Computed values

Within r2SCAN+rVV10, InAl4Sb5 in I-4 is found to have a B0 of 55 GPa.

Within r²SCAN, Hg2Ge2AsP3 in C2 is found to have a net magnetic moment μ of 0.00 μB/atom.

Measurements on NaTaO3 (orthorhombic perovskite, Pnma) find a band gap of 4.0 eV. Measurements on NaTaO3 (perovskite type, Pnma) find a density of 7.119 g/cm³ (X-ray cell volume). Measurements on NaTaO3 (perovskite) find a band gap of 4.0 eV (undoped photocatalyst). sodium tantalate (NaTaO3) in R-3c was studied in r2SCANh, where its computed Eg^dir equals 4.07 eV, its bandgap calculated with spin–orbit coupling (SOC) equals 3.93 eV, its theoretical density equals 7.13 g/cm^3 and its energy relative to competing phases equals -52 meV per atom.

NaGaAs4 in Pnma (gap: G0W0, wavelength: 589, thickness: 30) was studied in an independent-particle absorption spectrum (r2SCAN+rVV10, shifted to G0W0's gap), where its computed energy of the absorption threshold above the fundamental gap equals 0.12 eV, its n(589 nm) equals 3.61 and its refractive-index anisotropy at 589 nm equals 0.368.

Within r2SCAN+U, Lu7BiMo4O24 in P1 is found to have a theoretical density of 8.16 g/cm^3 and an energy relative to competing phases of 3 meV per atom.

Within G0W0 from r2SCAN, before the exciton, Sn23O44 in P2/m is found to have a computed G₀W₀ quasiparticle gap (excitonic effects neglected) of 1.98 eV.

Na4Al2TaNbO10 in Pm was studied in r²SCAN, where its theoretical density equals 4.46 g/cm^3, its energy relative to competing phases equals 23 meV per atom and its energy of cohesion equals 5.81 eV/atom.

The (21-30) face of MoZn2 in P63/mmc was studied in r²SCAN, where its γ_surf equals 1.97 J/m^2.